{"compound": "NbNiCuAl", "space_group": "F-43m", "method": "DFT (r2SCAN)", "ΔE_f [eV/atom]": -0.30}
{"compound": "Cu2NiPbO4", "space_group": "P2/m", "method": "vdW-DF-cx", "remark": "not the ground state; doubtful: it includes the strain energy of another functional's geometry", "ΔE_f [eV/atom]": -0.69}
{"compound": "orthorhombic ZnHg2SSe2", "space_group": "Cmc21", "method": "PET-OMat-S (machine-learned potential)", "ΔE_f [eV/atom]": -0.36}
{"compound": "rhombohedral CdHg2ZnS4", "space_group": "R3m", "method": "PET-OMat-S (machine-learned potential)", "ΔE_f [eV/atom]": -0.40}